Calculated properties

DD-PBE0 on HSE06 geometries gives a defect pair of a substitutional germanium impurity at the yttrium site and a substitutional nitrogen impurity at the oxygen site in C-type Y2O3 (charge +1, spin 1/2, on the Y site with 6 O at a mean 2.28 Å, about C1 symmetry, nucleus: Y with 5 O at 2.18 to 2.34 Å and 1 N at 2.61 Å, 2.61 Å from the atom with the most spin) (remark: the isotropic part lacks core polarization) an A_iso(⁸⁹Y) of -3.54 MHz and an axial component b of the ⁸⁹Y hyperfine tensor (where A∥ = a + 2b) of -2.53 MHz.